| crystal | system | method | remark | result |
|---|---|---|---|---|
| 3-atom Zn nucleus on a substrate-free MoS₂ monolayer with one S vacancy for every 16 top S sites | minimum-energy configuration found, non-reacted with the surface | PBEsol | the same calculation in r2SCAN+rVV10 missed its lab check | energy per atom above the bulk-metal reference 0.68 eV; E_b/n relative to isolated gas-phase atoms (positive = bound) 0.91 eV |
| 4-atom Co nanocluster on the clean (10-10) face of wurtzite-type ZnO | minimum-energy configuration found, non-reacted with the surface | r²SCAN+rVV10 | this method missed its lab check; rests on an intact structure that is metastable against reacting with the surface; the flat form isn't level; the reference is hcp Co, though this method puts fcc lower | energy per atom above the bulk-metal reference 1.72 eV |